DFT results

We ran HSE06 on r²SCAN+rVV10 geometries on Zn substituting for Li at a (11-20)-oriented 180° domain wall in R3c LiNbO3 (Y-type wall, q = +1, defect at (0.25, 0.25, 0.25) in the rhombohedral cell of the paraelectric parent, 82 Å² of wall per defect) (remark: not checked against measurements) and found that its activation energy for motion of an equal area of pristine domain wall is 0.219 eV.
When the As_{Ge} defect in rutile GeO2 (P4_2/mnm, no. 136) (charge -1, atom: Ge with 6 O at 1.84 to 1.93 Å, 2.9 Å from the defect) is calculated with r²SCAN ΔSCF (remark: such values missed their lab check), the Ge 2p core-level binding energy shift from the defect-free crystal is -0.57 eV, the Ge 2p initial-state CLS vs. defect-free bulk is -0.50 eV and the ΔEB(Ge 2p) due to final-state effects (vs. the pristine host) is -0.07 eV.
When the reaction O-[C3H9Si]* + HfCl4 → O-HfCl3* + [C3H9Si]Cl at a full inhibitor layer of (dimethylamino)trimethylsilane (bound by SiMe3(NMe2) + H* → SiC3H9* + C2H7N; 3.4 per nm²), less one molecule per cell, on amorphous TiO2 with 4.1 OH per nm² (1.46 nm² cell) is calculated with r²SCAN+rVV10 (remark: one patch of a glass that a learned potential made), the dTS(Si–Cl), reacting atoms is 2.41 Å, the dTS(Hf–O), reacting atoms is 2.06 Å, the dTS(Si–O), reacting atoms is 2.11 Å and the dTS(Hf–Cl), reacting atoms is 2.48 Å.
We ran r2SCAN on an O atom (bonded to 1 In, 1 Ga and 1 Zn; 3.31 Å from the defect) at interstitial H (charge -1; as a hydroxyl; nearest metals Ga at 2.4 Å, In at 2.5 Å, Zn at 2.6 Å, In at 2.7 Å and Zn at 2.7 Å) in amorphous InGaZnO4 (cooled at 270 K/ps) (remark: not checked against measurements; a learned potential made the glass; it may ionize in a larger cell; metals trap two of the electrons, and in HSE06 such forms are almost never as stable as charge +1; includes a lasting rearrangement of the glass; without the cell's charged background, about 0.2 eV higher per unit of positive charge; with the core hole its sign may differ) and found that its initial-state O 1s core-level binding energy shift relative to the O average in the defect-free film is 0.25 eV and its change in the atom's initial-state O 1s binding energy on introducing the defect is 0.20 eV.
When the band of the bend of OH bonded to Si (mixed with the Si-O stretch of OH bonded to Si; motion of the slab's own bonds; the 4th highest in wavenumber of 4 such; one mode per cell) at the reacting site before the step O-H* + SiMe3(NMe2) → O-SiMe2(NMe2)* + CH4 on amorphous SiO2 slab bearing 4.1 OH per square nanometer of surface (cell area 1.5 nm²) is calculated with r²SCAN+rVV10 (remark: one small patch, and a learned potential made the glass; less sure, as it couples to atoms that were held), the weight of the assigned motion in the band is 61 %.
We ran ωB97M-V//ωB97X-D3(BJ) on the gas-phase dissociation BCl2(OH) → BCl(OH) + Cl (remark: not checked against measurements) and found that its bond strength (BDE, 0 K) is 5.22 eV.
When niobium occupying one molybdenum site in a single layer of 2H-MoS2 in vacuum with both in-plane lattice constants expanded by 4% is calculated with HSE06 (remark: such sites, shapes and spins missed their lab check), the net magnetic moment from spin at q = +1 is 0.0 μB, the d_min(Nb–S) in charge state +1 is 2.47 Å, the atomic charge of Nb by Bader partitioning, total charge +1 is 1.78 e, the net magnetic moment from spin at q = 0 is 1 μB, the d_min(Nb–S) in charge state 0 is 2.47 Å and the atomic charge of Nb by Bader partitioning, total charge 0 is 1.77 e.
We ran PBEsol ΔSCF on r²SCAN geometries on an N atom (bonded to 1 N at 1.35 Å and 3 Ti at 2.01 to 2.06 Å; 2.7 Å from the defect's centre; in the electrode's outer plane) at interstitial O (2.4 Å into the electrode from the electrode's outer plane) in a stack of m-ZrO2(010) with TiN(001) top and bottom electrodes and 5.5 additional O atoms per nm² (remark: atoms' shifts narrowly missed their lab check; one small model of the interface; includes a wider rearrangement of the stack; atoms move off their sites) and found that its EB(N 1s, with defect) − EB(N 1s, same atom without defect) is 0.45 eV, its N 1s initial-state shift referenced to the same atom without the defect is 0.11 eV and its ΔEB^final(N 1s), screening term only, vs. the same atom without the defect is 0.34 eV.
When cyclo-C(C)CCC(C)CHCH_ads at the Ru(10-15) surface is calculated with optB88-vdW//rev-vdW-DF2 (remark: the same calculation in rev-vdW-DF2 missed its lab check), the E_f (vs. CH4(g), H2(g)) is 9.33 eV.
When the reaction Hf-O + H2 → Hf-H + H-O of one molecule with one Hf-O bond in HfSiO4 in the amorphous state (single site chosen for a low-energy TS and product: bond length 1.94 Å, Hf under attack bound to 7 O, departing O bound to 2 Hf with a bond angle of 122°) is calculated with transition-state theory on r²SCAN+rVV10 (remark: not checked against measurements; a learned potential made the glass; other bonds change too; the search is unsure in glasses with a metal; the attacked bond doesn't fully break; no tunnelling or back reaction), the log10 of the rate constant in s⁻¹ from the pre-reaction complex at 400 °C is 8.1, the log₁₀ of the pseudo-first-order rate constant per bond in s⁻¹, in equilibrium with gas at 1 bar and 400 °C is -1.6, the log10 of the rate constant in s⁻¹ from the pre-reaction complex at 900 °C is 9.9 and the log₁₀ of the pseudo-first-order rate constant per bond in s⁻¹, in equilibrium with gas at 1 bar and 900 °C is 1.8.
When the gas-phase dissociative ionization e⁻ + CF3CF=CHF → CHF=CF + CF3⁺ + 2 e⁻ (parent molecule: (Z)-1,2,3,3,3-pentafluoropropene) is calculated with r²SCAN-D4//ωB97X-D3(BJ), the thermochemical threshold at 0 K is 13.47 eV.
We ran PBEsol on the band of the Si-H stretch of SiH bonded to Ge and two Si (one mode per cell) at the reacting site after the step H* + H* → H2(g) (with one atom from each of two neighbouring top atoms that aren't dimerised (SiH-H and GeH-H); each site atom also has an outer H) on H-covered Si(001)-2×1 (2.4 nm² cell) (remark: the product may have lower forms) and found that its mean bond distance of the stretching bonds is 1.506 Å.
When one H2 molecule in amorphous Al2SiO5 is calculated with PBE0-D3(BJ) on r²SCAN+rVV10 geometries (remark: not checked against measurements; a learned potential made the glass), the median Ea for permeation (highest transition state on the easiest route through the glass vs. the free gas, n = 5 cells) is 1.20 eV.
We ran rev-vdW-DF2//r²SCAN+rVV10 on the etch step (*N)2(*NH)SiCl + HF(g) → (*N)2(*NH)SiF + HCl(g) (HF replacing Cl) on β-Si3N4(0001) surface with 6.0 NH2 groups and 6.0 NH groups per nm² (1.50 nm² surface cell) (remark: r2SCAN+rVV10 missed its lab check on barriers) and found that its activation energy from the adsorbed state is 1.35 eV, its transition state energy ETS referenced to the free reactants is 0.86 eV and its reverse barrier from the adsorbed products is 1.71 eV.
When vacancy-compensated Zn-doped Pca2₁ Hf0.5Zr0.5O2, Zn on 9.38% of cation sites and vacancies on 4.69% of O sites (stress-free, Zr15Hf14Zn3O61 SQS supercell, one configuration) is calculated with r²SCAN+rVV10, the volume/cation is 33.29 Å3 and the d_polar, anion average, referenced to fluorite sites is 0.243 Å.
When gaseous BH2(SiMe3)⁺ (doublet, rearranged, cation of: (trimethylsilyl)borane) is calculated with ωB97X-D3(BJ), the minimum B-H distance is 1.189 Å and the B–Si separation is 2.045 Å.
When an O atom (bonded to 1 In and 3 Zn; 3.60 Å from the defect) at an O vacancy (charge +2; the missing O was bonded to 2 In and 2 Zn; nearest metals In at 1.8 Å, Zn at 2.2 Å, Zn at 2.5 Å, In at 2.9 Å and Zn at 3.2 Å) in amorphous In-Zn oxide (In:Zn = 1:5) is calculated with LAK on r²SCAN geometries (remark: such values missed their lab check; a learned potential made the glass), the ¹⁷O quadrupole coupling C_Q (eQV_zz/h) is 2.07 MHz.
When the aqueous oxidation of the Si-H bond of Si(SiH3)2(OH)-H (a cluster model of silicon) by HO2⁻ (3 further explicit waters, etchant at 1 mol/L, multistep oxidation) is calculated with DLPNO-CCSD(T)/CBS//B3LYP-D4 plus ωB97M-V/SMD solvation (remark: this method missed its lab check), the free energy of activation ΔG_act (25 °C, max. rise from reactants or any prior minimum) is 52.2 kJ/mol and the log10(k_Eyring/s⁻¹) per bond at 25 °C with 1 mol/L etchant is 3.7.
We ran r²SCAN-D4//ωB97X-D3(BJ) on ion-pair production in the gas phase (e + SiF3Br → SiF3⁺ + Br⁻ + e) (remark: not checked against measurements) and found that its thermochemical threshold at 0 K is 10.10 eV.
When the loss of one H atom from adsorbed CHC to the Pt(111) surface, leaving C2* and H* is calculated with rev-vdW-DF2, the breaking C-H bond distance at the TS is 1.57 Å, the ν_imag of the transition state (magnitude, slab frozen) is 992 cm⁻¹, the q_Bader(ads) at the TS is -0.39 e and the ΔZPE‡ (forward) is -0.16 eV.
When gaseous CrF2 (name: chromium difluoride) is calculated with ωB97M-V without VV10//ωB97X-D3(BJ), the permanent electric dipole moment is 2.96 D.
When [IrCl(H2O)5]²⁺ dissolved in water (octahedral structure, 2S + 1 = 1) is calculated with ωB97M-V/SMD//B3LYP-D4 with no outer waters (remark: a structure keeps a stray imaginary mode), the HOMO level is -9.918 eV, the LUMO energy (may be a diffuse state) is 0.252 eV, the solvation energy from a continuum solvent model is -992.8 kJ/mol and the electric dipole moment with respect to the center of mass is 10.27 D.
When hexagonal rhodium boride Rh5B4 (P6_3/mmc, no. 194) (cell and coordinates from the r²SCAN meta-GGA) is calculated with HSE06 + Boltzmann transport with a constant relaxation time (remark: the same calculation in r2SCAN missed its lab check on Hall coefficients for a constant mean free path; a component's sign depends on the scattering that is assumed), the low-field Hall coefficient R0 for H ∥ a at T = 295 K is 4.93 ×10⁻¹⁰ m³/C, the low-field ordinary Hall coeff. (295 K, B ∥ c, n-type negative) is -0.929 ×10⁻¹⁰ m³/C and the direction-averaged ordinary low-field Hall coefficient RH at 295 K (negative for electrons) is 2.97 ×10⁻¹⁰ m³/C.
When a C atom (in C4H10Al; bonded to 3 H and C; one of 2 alike) of reacted AlEt3 (split into C4H10Al (on Ge) and C2H5 (on Si)) on Si0.5Ge0.5(100)-p(2×2) (clean, asymmetric-dimer model) (surface coverage 0.82 nm⁻²) is calculated with r²SCAN on r²SCAN+rVV10 geometries (remark: one random arrangement of the alloy; other products may be lower), the initial-state Bader charge of C (no core hole) is 0.01 e, the QTAIM charge of C in the presence of the core hole, including the hole's charge is -1.10 e, the change in adsorbate Bader electron population from the ground state to the core-hole state (overestimates electron transfer) is 0.13 and the range (max − min) of C 1s shifts over like atoms in the initial-state approximation is 0.08 eV.
When the aqueous cleavage of the Si-H bond of Si(GeH3)2(SiH3)-H (a cluster model of SiGe) by F⁻ (3 further explicit waters, etchant at 1 mol/L, associative path) is calculated with r²SCAN-D4/SMD//B3LYP-D4 (remark: this method missed its lab check), the free energy of activation ΔG_act (25 °C, max. rise from reactants or any prior minimum) is 113.4 kJ/mol and the log10(k_Eyring/s⁻¹) per bond at 25 °C with 1 mol/L etchant is -7.1.
We ran binary-encounter-Bethe (BEB) theory on Hartree-Fock orbitals with an ωB97M-V threshold on gaseous InMe(SiH3) (name: methyl(silyl)indium) (remark: not checked against measurements) and found that its maximum of the total ionization cross section σ_ion(E) for electron collisions is 12.1 Å² and its electron impact energy at maximum σ_ion is 64 eV.
When a Si atom (bonded to 4 C at 1.88 to 1.89 Å; 6.4 Å into the 4H-SiC from the interface at the C face (000-1) of 4H-SiC) in a stack of model 4 of the polar SiO2/4H-SiC interfaces is calculated with r²SCAN ΔSCF on HSE06 geometries (remark: atoms' shifts narrowly missed their lab check; one small model of the interface; the frozen core made Si's shifts 12% too large in test molecules), the EB − ⟨EB⟩ for Si 2p (average taken inside the 4H-SiC) is 0.01 eV.
When Cl adatom on the Mo(110) surface with an initial Cl areal density of 7.1 nm⁻² (surface cell area 1.12 nm²) is calculated with rev-vdW-DF2 (remark: the layer rearranges into a higher form than its reference, and a lower one may exist), the minimum bond length from adsorbed-species chlorine to surface molybdenum is 2.47 Å.
We ran ωB97M-V without VV10//ωB97X-D3(BJ) on gaseous PtH2 (name: platinum dihydride) (remark: not checked against measurements) and found that its electronic contribution to the mean static polarizability is 5.80 Å3.
When interstitial Cu in amorphous TiSi2O6 (q = +2, midgap Fermi level, mean over the most stable site in each supercell) is calculated with r2SCAN (remark: not checked against measurements; a learned potential made the glass), the dissolution energy relative to bulk Cu is 1.39 eV and the incorporation energy relative to an isolated Cu atom is -2.51 eV.
We ran CCSD(T)//ωB97X-D3(BJ) on the gas-phase dissociative electron attachment e⁻ + Al(O)Me → AlO + CH3⁻ (remark: not checked against measurements) and found that its thermochemical threshold at 0 K is 3.07 eV.
When an N atom (bonded to 2 C and Ge; one of 4 alike) of gaseous tetrakis(dimethylamino)germane (Ge(NMe2)4) (isolated molecule) is calculated with RPBE ΔSCF on r²SCAN+rVV10 geometries, the N 1s CEBE (vs. vacuum, calibrated to one measured line) is 403.57 eV and the N 1s CLS relative to N coordinated to 3 H in an isolated NH3 molecule is -1.95 eV.